DFT results

With DFT-HSE06, we obtain for Al3 Cu1 Mg3 Si2 [P-62m, No. 189] a density of states within about 0.2 eV of the Fermi level of 0.251 states/eV per atom.
Calculations on Ca2 Ge1 S4 Sn1 [P2/m, No. 10] (on the lattice of Ca2SnGeSe4) with DFT-HSE06 yield a calculated smallest direct gap of 1.911 eV.
With r2SCAN+D3(BJ), we obtain for Sr2ZnCdO2Se2 [Cm] (remark: doubtful: it includes the strain energy of another functional's geometry) a formation energy of -1.9 eV per atom.
Calculations on Cs2 In1 S4 Sc1 [P-3m1, No. 164] with DFT (LDA) (remark: doubtful) yield a hole mass (harmonic mean over directions) of 0.634 m_e.
Calculations on Cu2 Ta1 W1 [Pm, No. 6] with DFT (LDA) yield a density of states within about 0.2 eV of the Fermi level of 0.474 states/eV per atom, a mean Fermi velocity of 4.384 10⁵ m/s, a Drude plasma energy (mean over directions) of 4.691 eV and a resistivity times mean free path, ρλ (mean over directions) of 11.99 10⁻¹⁶ Ω m².
With DFT-PBEsol, we obtain for Be2 Se3 Zn1 [Cc, No. 9] a volume of 19 Å³ per atom.
Calculations on Ge1 In1 Te2 [R-3m, No. 166] (+1.5% biaxial strain in the (0001) plane) with DFT-r2SCAN yield a volume of 29 Å³ per atom.
With DFT-PBEsol, we obtain for Au1 Mg3 Pt2 [P4/mmm, No. 123] (-0.75% biaxial strain in the (110) plane) (remark: without LO-TO splitting) a highest zone-center phonon frequency of 322 cm⁻¹.
Calculations on Ga2AlBSb4 [P-42m] with DFT-r2SCAN yield a volume of 26 Å³ per atom.
Calculations on Mg2 Pt3 W1 [P4/mmm, No. 123] with DFT-r2SCAN yield a volume of 15 Å³ per atom.
Calculations on Ir2 Pb3 Sn1 [Pn-3m, No. 224] (+1.5% shear strain between [001] and [110]) with DFT-r2SCAN (remark: doubtful: the k-mesh, or the interpolation on it, may be too coarse; without LO-TO splitting) yield a highest zone-center phonon frequency of 139 cm⁻¹.
With DFT-r2SCAN, we obtain for Bi1 Lu1 O6 Ra2 [Fm-3m, No. 225] a lowest optical phonon at the zone centre (negative if imaginary) of 83.35 cm⁻¹, a mean electronic relative permittivity of 4.698, a long-wavelength refractive index (mean over directions) of 2.167 and a birefringence (extraordinary less ordinary index) of 0.000.